Formula	Space group	Case	Method	Remark	Result
dangling bond of O3≡Si• type near the Si(001)/SiO2 interface	-	3.1 Å into the amorphous SiO2 from interface 1, total charge 0, reaction: Si-F + H2O → Si-OH + HF	DFT (r2SCAN)	one path at one site in one model; not checked against measurements	E_IS − [E(neutral passivated site) + E(H2O, gas)] -0.36 eV; transition-state energy relative to the isolated neutral passivated site and gas-phase H2O 1.10 eV; final-state energy E_FS measured from the neutral passivated site and gas-phase H2O at infinite separation 0.06 eV
α-SnO	No. 129	substitutional Y impurity at the Sn site neighboring H in an interstitial position (Y_Sn–H_i), charge 0	DFT (r2SCAN)	such values missed their lab check	mean initial-state O 1s binding energy shift of 4 atoms at 2.9 Å from the defect centre, relative to the pristine crystal -0.11 eV; mean initial-state O 1s binding energy shift of 4 atoms at 3.5 Å from the defect centre, relative to the pristine crystal 0.03 eV
c-In2O3	-	N in an interstitial position (N_i), net spin 2 μB at charge +1 and 1 μB at charge 0	DD-r2SCAN	the host also self-traps holes; such barriers missed their lab check, and real ones can be far lower	hole capture barrier E_b (classical, CCD, initial charge state q = 0) 0.72 eV
reaction Hf(CH3)2Cp2(g) + 1/3 Si3H8(g) → HfSi(s) + 2 CpH(g) + 1/2 C2H4(g) + 1/3 H2(g) + CH4(g)	-	-	optB88-vdW//rev-vdW-DF2	this method missed its lab check, putting depositions too far uphill	electronic energy of reaction 0.63 eV; free energy change of the reaction at 200 °C, 1 bar of each gas -0.89 eV; free energy change of the reaction at 300 °C, 1 bar of each gas -1.21 eV; free energy change of the reaction at 400 °C, 1 bar of each gas -1.52 eV
amorphous gallium-zinc oxide (5:1 Ga:Zn)	-	O atom (bonded to 2 Ga and 1 Zn at 1.85 to 2.00 Å) (the higher in coupling of 2 such), defect-free, quenched sample 7	r2SCAN with semicore states	such values missed their lab check; a learned potential made the glass	¹⁷O QCC (C_Q) 5.46 MHz
CH2N–H bond-breaking step CH3N* → CH2N* + H* on Al-terminated D023-ZrAl3(110)	-	-	harmonic transition-state theory on optB88-vdW//rev-vdW-DF2	the same calculation in rev-vdW-DF2 missed its lab check on barriers	lg(k_fwd/s⁻¹) at 200 °C 2.6; lg(k_fwd/s⁻¹) at 300 °C 4.4; lg(k_fwd/s⁻¹) at 400 °C 5.6; log10 of the site-normalized backward rate constant in s⁻¹ at unit coverages, 300 °C 5.8
gaseous GaMe(OSiMe3)	-	name: methyl(trimethylsiloxo)gallium	binary-encounter-Bethe (BEB) theory on G0W0 levels//ωB97X-D3(BJ)	this method missed its lab check	maximum of the total ionization cross section σ_ion(E) for electron collisions 21.4 Å²
amorphous In-Ga-Zn-O (In:Ga:Zn = 1:4:1)	-	In atom (bonded to 5 O; 2.68 Å from the defect) at interstitial H (charge +1; as a hydroxyl; nearest metals Zn at 2.4 Å, In at 2.7 Å, In at 2.8 Å, Zn at 2.9 Å and Ga at 3.2 Å)	LAK on r2SCAN geometries	such values missed their lab check, which had only other elements; a learned potential made the glass	¹¹⁵In C_Q 276 MHz
P substituting for Ti at the coincidence interface of C54 TiSi2(001) with N-terminated TiN(111)	-	one solute atom per 1.38 nm², matched at 7:19 surface cells, rotated by 4.2°, TiN strained by -3.1% and -3.6%, with a the shortest axis and c the longest	DFT (r2SCAN)	this method missed its lab check; an idealized interface, with no sites tried inside the TiN; the fracture surfaces are metastable; the conductor would break within itself first	Rice-Wang change in work of separation per solute atom, solute on the TiSi2 fracture surface (negative if embrittling) -4.38 eV; solute effect on work of separation, ΔW_sep per unit area, solute on the TiSi2 cleavage surface -0.51 J/m²
reactant complex (RC) for the ligand-exchange reaction CrO2Cl2 + AlI3 → CrO2ClI + AlClI2 in the gas phase	-	singlet	ωB97X-D3(BJ)	-	distance between the Cr and Cl atoms whose bond is broken in the reaction 2.08 Å; bond order (Mayer) of the Cr–Cl bond broken on going from reactants to products 1.14; distance between the Al and I atoms whose bond is broken in the reaction 2.47 Å; bond order (Mayer) of the Al–I bond broken on going from reactants to products 1.15; chromium–iodine distance for the bond that the reaction forms 3.98 Å; chromium-iodine bond order from Mayer analysis for the bond that the reaction forms 0.07
an N vacancy with added OH near the interface of Si3N4 on the polar faces of GaN	-	1.4 Å into the GaN from interface 1, the Ga face, (0001), of GaN against Si3N4	DFT (r2SCAN)	one site in one model; shallow levels aren't counted; the passivant doesn't stay bonded at the defect; includes a wider rearrangement of the stack	energetically favoured charge state with E_F at the top of the GaN valence band 2 e; charge state with the lowest formation energy for E_F at the CBM of GaN 0.00 e
Al(CH3)F2(a) → AlF2(a) + CH3(a) on the platinum (111) surface	-	-	optB88-vdW//rev-vdW-DF2	the same calculation in rev-vdW-DF2 missed its lab check; a bond is so stretched that an adsorbate may be little more than its pieces	activation energy (E_a) relative to the adsorbed reactant state 0.06 eV
ZrSi2	No. 63	migration of the B interstitial, at rest B takes a site of Si and pushes that atom out	RPBE on rescaled r2SCAN geometries	not checked against measurements; an unconverged hop may be higher	E_m along [001] (no ZPE) 0.95 eV; activation energy for migration parallel to [001] including r2SCAN zero-point energy 0.95 eV
single GaSe-type AlSe layer on a single PtSe2 layer in parallel orientation and AbC AbbA registry	-	sites lettered from the bottom, anions in capitals, strained to a common lattice	rev-vdW-DF2	not checked against measurements	VBM energy with the top-side vacuum level set to zero -5.417 eV; CBM energy referenced to the top-surface vacuum level -4.261 eV
w-AlN	-	substitutional Os impurity at the Al site (OsAl), net spin 1 μB at charge +2 and 0 μB at charge +1	HISS	from an extrapolated curve; such barriers missed their lab check, and real ones can be far lower	hole capture barrier E_b (classical, CCD, initial charge state q = +1) 0.36 eV
SrTiO3 with an amorphous structure	-	reaction Ti-O + NH3 → Ti-NH2 + H-O of one molecule with one Ti-O bond, at one 1.77 Å bond picked for a low transition state, with the attacked Ti bonded to 5 O, and the leaving O to 1 Ti and 3 Sr at angles of 91°, 100° and 147° to the bond	rev-vdW-DF2 on r2SCAN+rVV10 geometries	barely checked against measurements; a learned potential made the glass; other bonds change too; probably about 0.2 eV too low, to judge by coupled cluster on molecules; the search is unsure in glasses with a metal; includes the molecule's move from another atom, where it may react more easily; the attacked bond doesn't fully break	E_TS − E(lowest state of the molecule beside the bond) 0.31 eV
antipolar orthorhombic (Pbca) Hf0.5Zr0.5O2 co-doped with 12.5 cat.% La and 6.25 cat.% W	-	stress-free, one quasi-random Hf13Zr13La4W2O64 cell	DFT-PBEsol	not checked against measurements	shortest cell edge in the pseudocubic setting 5.092 Å; intermediate pseudocubic lattice parameter 5.132 Å; length of the longest pseudocubic cell edge 5.289 Å
surface reaction CHCN(a) → CH(a) + CN(a) on NiSi(010) terminated by both Ni and Si atoms (cell with b < a < c)	-	-	optB88-vdW//rev-vdW-DF2	the same calculation in rev-vdW-DF2 missed its lab check	activation energy (E_a) relative to the adsorbed reactant state 1.04 eV
β-Si3N4(0001) with 6.0 NH2 and 6.0 NH per nm²	-	etch step (*N)2(*NH)SiCl + HF(g) → (*N)(*NH)SiClF + *NH (HF breaking the Si-N back bond (to *N)), 1.50 nm² cell	RPBE//r2SCAN+rVV10	not checked against measurements	energy change on adsorption of the intact reactant (negative if bound) -0.48 eV; ΔE (separated reactants → product) 0.97 eV; reaction energy ΔE at the best site identified (product minus isolated reactants) 0.18 eV
underdense amorphous InGaZnO4 of density 5.24 g/cm³	-	Zn atom (bonded to 5 O; to 4 O without the defect; 3.97 Å from the defect) at an O vacancy with one H 3.1 Å away (charge -1; as H on metal; the missing O was bonded to 1 In, 2 Ga and 1 Zn; the metals nearest to the vacant site are Zn at 1.6 Å, In at 2.0 Å, Ga at 2.3 Å, In at 3.2 Å and Ga at 3.4 Å)	DFT (r2SCAN)	such values missed their lab check; a learned potential made the glass; it may ionize in a larger cell; metals trap two of the electrons, and in HSE06 such forms are almost never as stable as charge +1	QCC C_Q for Zn-67 15.0 MHz; EFG asymmetry parameter η 0.84
amorphous In-Ga oxide (In:Ga = 1:5)	-	O atom (bonded to 1 In and 2 Ga; 3.02 Å from the defect) at an O vacancy holding one H (charge -1; as H on metal; the missing O was bonded to 1 In and 2 Ga; nearest metals Ga at 1.4 Å, Ga at 1.6 Å, In at 2.4 Å, Ga at 2.9 Å and Ga at 3.4 Å)	HSE06 on r2SCAN geometries	such values missed their lab check; a learned potential made the glass; metals trap two of the electrons, and in HSE06 such forms are almost never as stable as charge +1	¹⁷O QCC (C_Q) 4.56 MHz
thermal ALD of MoSi2 on Mo/Si-terminated tetragonal MoSi2(110) from Mo(PF3)6, then SiHCl3, then H2	-	doses: 10 Pa for 2 s then 100 Pa for 10 s then 100 Pa for 10 s, with 5 s purges	a mean-field microkinetic model on RPBE//rev-vdW-DF2 (worse than guessing on published processes)	this model missed its lab check; some by-products' volatility is assumed; no growth of MoSi2; that may be false, as this functional puts deposition too far uphill	net GPC (Mo, 100 °C) 0.00 atoms/nm²; net GPC (Si, 100 °C) 0.00 atoms/nm²; net GPC (Mo, 200 °C) 0.00 atoms/nm²; net GPC (Si, 200 °C) 0.00 atoms/nm²; net GPC (Mo, 300 °C) 0.00 atoms/nm²; net GPC (Si, 300 °C) 0.00 atoms/nm²
CuAu-I ordered InGaAs2	P-4m2	Sn on In's site next to a vacancy of Ga, an ordered alloy, in its lowest form at each charge	HSEsol	not checked against measurements	defect relaxation volume in charge state -2 at E_F = E_VBM -17.0 Å^3; charge-state -2 relaxation volume, Fermi level pinned to the conduction band edge -47.6 Å^3; dE_f/dε_∥ ((001) biaxial strain, tension positive, charge state -2, E_F = E_VBM) 113 meV/%; min. dE_f/dε over orientations (uniaxial stress ∥ [100], tetragonal cell, tensile ε > 0, q = -2, E_F = E_VBM) 53 meV/%; formation energy change per unit tensile strain under uniaxial stress along [100] (tetragonal axes), highest value over orientations, q = -2, E_F at the valence band maximum 57 meV/%
CH3CC adsorbed on Hf/N-terminated HfN(100)	-	-	RPBE//rev-vdW-DF2	the same calculation in rev-vdW-DF2 missed its lab check	reaction energy of formation from gaseous CH4 and gaseous H2 4.19 eV